Simulation summary

r2SCAN+rVV10 predicts that the reaction Si-H* + RuO4 → Si-(RuO4·H)* on α-cristobalite SiO2(101) surface with 4.9 Si-H groups per nm² (1.63 nm² cell) has a H-O distance at the transition state (a bond that the reaction forms) of 1.52 Å, a O-Si distance at the transition state (a bond that the reaction forms) of 2.38 Å, a Si-H distance at the transition state (a bond that the reaction breaks) of 1.59 Å, a lower bound on the transition state's imaginary frequency of 409 cm-1 and a zero-point correction to the transition-state energy (relative to the separated reactants) of -0.05 eV.